At the r2SCAN+rVV10 level, a shorted capacitor of wurtzite Al0.67Sc0.33N (0001) between Ti-ended TiN(111) electrodes (8 cation planes thick, ordered alloy with zigzag chains of the rarer cation, rock-salt TiN strained to fit the film, single domain, with Ga in place of all the outermost cations at its top interface, polarized toward the top interface, at the interface that the polarization points away from) (remark: not checked against measurements; the electrode is strained by up to 5.6%; an interface reacted) shows an areal density of contacts from the film's N to the electrode's Ti of 25.3 per nm², a shortest length of contacts from the film's N to the electrode's Ti of 2.25 Å, a mean length of contacts from the film's N to the electrode's Ti of 2.31 Å, an areal density of contacts from the film's Al to the electrode's Ti of 14.5 per nm², a shortest length of contacts from the film's Al to the electrode's Ti of 2.62 Å and a mean length of contacts from the film's Al to the electrode's Ti of 2.86 Å.